formula & space group & case & theory & remark & result \\
\hline
gas-phase dissociative ionization e⁻ + V(NtBu)H3 → VH3⁺ (rearranged) + NtBu + 2 e⁻ & - & - & r2SCAN-D4//ωB97X-D3(BJ) & not checked against measurements & E$_{th}$ (thermochemical, 0 K) 11.53 eV \\
Co(0001) surface, no adsorbates or surface termination groups & - & reaction SiH2Cl2 → SiH2Cl* + Cl* (dissociative adsorption), 0.84 nm² cell & r2SCAN+rVV10 & not checked against measurements & reaction energy from separated reactants to product -2.38 eV \\
corundum (alumina) & - & Ca–Ga complex (Ca$_{\mathrm{Al}}$–Ga$_{\mathrm{Al}}$), charge 0, spin 1/2, about C1 symmetry, nucleus: Al with 6 O at 1.84 to 1.95 Å, 1.95 Å from the atom with the most spin & HSE06 & the isotropic part lacks core polarization & isotropic component of the aluminum-27 hyperfine interaction -11.7 MHz; ²⁷Al anisotropic hyperfine constant b (A∥ = a + 2b) 2.19 MHz \\
Ti$_2$CN & I4$_1$/amd, no. 141 & Ti-vacancy-assisted migration of Ti-site Ni, an ordered alloy & optB86b-vdW on r2SCAN geometries & the same calculation in r2SCAN missed its lab check & activation energy of diffusion at a fixed vacancy concentration 3.19 eV \\
indium gallium oxide (amorphous, 1 In per 5 Ga) & - & O atom (bonded to 3 Ga; 2.77 Å from the defect) at an O vacancy holding one H (charge +1; as H on metal; the missing O was bonded to 3 Ga; nearest metals Ga at 1.7 Å, Ga at 2.1 Å, Ga at 2.2 Å, Ga at 3.4 Å and Ga at 3.6 Å) & HSE06 on r2SCAN geometries & such values missed their lab check; a learned potential made the glass; the structure isn't a minimum in HSE06 & ¹⁷O NMR quadrupolar coupling parameter C_Q 5.34 MHz \\
monoclinic hafnium oxide & P2$_1$/c, no. 14 & Sc–Cu complex (Sc$_{\mathrm{Hf}}$–Cu$_{\mathrm{i}}$), net spin 0 μB at charge +2 and 1 μB at charge +1 & HSE06 & the host also self-traps holes; such barriers missed their lab check, and real ones can be far lower & E$_b$,p (classical, CC diagram, q = +1 before capture) 0.01 eV; Marcus barrier height for hole trapping at the defect with charge +1 0.01 eV \\
O vacancy with added 2 H near the interface of SiO2 on the polar faces of 4H-SiC & - & 0.7 Å into the amorphous SiO2 from interface 2, the C face, (000-1), of 4H-SiC against SiO2 & HSE06 & one site in one model; a metastable level; the passivant doesn't stay bonded at the defect; its depth differs with its charge; this method missed its lab check & defect level (+2/+1) above E$_V$ of 4H-SiC 1.67 eV \\
alpha-quartz silica & P3$_2$21, no. 154 & Mg–P complex (Mg$_{\mathrm{Si}}$–P$_{\mathrm{Si}}$), in its lowest form at each charge & DD-r2SCAN & its two charges lie on unlike sites or axes; not checked against measurements & E(0/-) - E$_{VBM}$ 4.03 eV; pressure coefficient of the (0/-1) charge transition level with respect to the valence band edge 0 meV/GPa; pressure coefficient of E$_C$ − ε(0/-1) 129 meV/GPa \\